amorphous In-Zn-O with In:Zn = 1:3, O atom (neighbours Zn at 1.95 Å (which has 4 O), Zn at 2.13 Å (4 O), In at 2.18 Å (5 O), In at 2.30 Å (6 O); 2.21 Å from the defect) at an O vacancy (charge +2; the missing O was bonded to 1 In and 4 Zn; nearest metals Zn at 2.0 Å, Zn at 2.0 Å, In at 2.3 Å, Zn at 2.8 Å and Zn at 2.9 Å)
functional: LAK with a full core hole on r²SCAN geometries
remark: such values missed their lab check; a learned potential made the glass
shift of the onset of the O K-edge absorption (relative to the same atom without the defect): 0.15 eV
shift of the centroid of the O K-edge absorption (relative to the same atom without the defect): 0.05 eV

amorphous 2:1:2 indium-gallium-zinc oxide, O atom (of a hydroxyl; neighbours In at 2.12 Å (which has 6 O), Zn at 2.15 Å (5 O), In at 2.34 Å (6 O); H at 1.005 Å; 1.0 Å from the defect) at interstitial H (charge +1; as a hydroxyl; nearest metals In at 2.5 Å, In at 2.7 Å, In at 2.8 Å, Zn at 2.8 Å and In at 2.9 Å)
functional: LAK with a full core hole on r²SCAN geometries
remark: such values missed their lab check; a learned potential made the glass; includes a lasting rearrangement of the glass
shift of the onset of the O K-edge absorption (relative to the same atom without the defect): 1.73 eV
shift of the centroid of the O K-edge absorption (relative to the same atom without the defect): 1.47 eV

amorphous In-Ga-Zn oxide (In:Ga:Zn = 4:2:3), O atom (of a hydroxyl; neighbours Zn at 1.97 Å (which has 4 O), In at 2.15 Å (5 O), Zn at 2.24 Å (4 O); H at 1.005 Å; 1.0 Å from the defect) at interstitial H (charge +1; as a hydroxyl; nearest metals Zn at 2.4 Å, In at 2.5 Å, Zn at 2.6 Å, In at 2.7 Å and Ga at 3.0 Å)
functional: LAK with a full core hole on r²SCAN geometries
remark: such values missed their lab check; a learned potential made the glass
shift of the onset of the O K-edge absorption (relative to the same atom without the defect): 2.45 eV
shift of the centroid of the O K-edge absorption (relative to the same atom without the defect): 1.00 eV

amorphous 1:2:1 indium-gallium-zinc oxide, O atom (neighbours Ga at 1.87 Å (which has 5 O), Zn at 1.92 Å (4 O), In at 2.04 Å (5 O); 2.71 Å from the defect) at an O vacancy (charge 0; the missing O was bonded to 1 In and 2 Ga; nearest metals In at 1.6 Å, Ga at 1.7 Å, Ga at 2.1 Å, Ga at 3.5 Å and Ga at 3.7 Å)
functional: r²SCAN with half a core hole
remark: such values missed their lab check; a learned potential made the glass
shift of the onset of the O K-edge absorption (relative to the same atom without the defect): -0.72 eV
shift of the centroid of the O K-edge absorption (relative to the same atom without the defect): 0.74 eV

amorphous InGaZnO4 of low density (5.24 g/cm³), O atom (neighbours Ga at 1.92 Å (which has 4 O), Ga at 1.94 Å (4 O), Zn at 2.00 Å (3 O), Zn at 2.34 Å (4 O); 2.68 Å from the defect) at an O vacancy (charge 0; the missing O was bonded to 2 In and 2 Zn; nearest metals In at 1.7 Å, Zn at 1.9 Å, In at 2.1 Å, Zn at 2.1 Å and Ga at 3.4 Å)
functional: LAK with a full core hole on r²SCAN geometries
remark: such values missed their lab check; a learned potential made the glass
shift of the onset of the O K-edge absorption (relative to the same atom without the defect): -0.14 eV
shift of the centroid of the O K-edge absorption (relative to the same atom without the defect): -0.26 eV

amorphous 4:1:1 indium-gallium-zinc oxide, O atom (neighbours In at 2.05 Å (which has 5 O), In at 2.07 Å (5 O), In at 2.14 Å (4 O); 2.44 Å from the defect) at an O vacancy (charge 0; the missing O was bonded to 4 In; nearest metals In at 1.6 Å, In at 2.0 Å, In at 2.2 Å, In at 2.6 Å and Ga at 3.7 Å)
functional: LAK with a full core hole on r²SCAN geometries
remark: such values missed their lab check; a learned potential made the glass; it may ionize in a larger cell
shift of the onset of the O K-edge absorption (relative to the same atom without the defect): -0.19 eV
shift of the centroid of the O K-edge absorption (relative to the same atom without the defect): -0.19 eV

amorphous In-Ga-O with In:Ga = 1:1, O atom (of a hydroxyl; neighbours Ga at 1.90 Å (which has 4 O), In at 2.28 Å (6 O), In at 2.56 Å (7 O); H at 0.979 Å; 0.98 Å from the defect) at interstitial H (charge +1; as a hydroxyl; nearest metals Ga at 2.4 Å, In at 2.7 Å, Ga at 3.0 Å, Ga at 3.0 Å and In at 3.1 Å)
functional: r²SCAN with half a core hole
remark: such values missed their lab check; a learned potential made the glass
shift of the onset of the O K-edge absorption (relative to the same atom without the defect): 2.16 eV
shift of the centroid of the O K-edge absorption (relative to the same atom without the defect): 1.81 eV

amorphous 10:1:1 indium-gallium-zinc oxide, O atom (neighbours In at 2.07 Å (which has 5 O), In at 2.10 Å (6 O), In at 2.13 Å (6 O); 2.88 Å from the defect) at an O vacancy (charge 0; the missing O was bonded to 3 In; nearest metals In at 1.9 Å, In at 2.0 Å, In at 2.3 Å, In at 3.5 Å and In at 3.8 Å)
functional: LAK with a full core hole on r²SCAN geometries
remark: such values missed their lab check; a learned potential made the glass; it may ionize in a larger cell
shift of the onset of the O K-edge absorption (relative to the same atom without the defect): -0.57 eV
shift of the centroid of the O K-edge absorption (relative to the same atom without the defect): 0.07 eV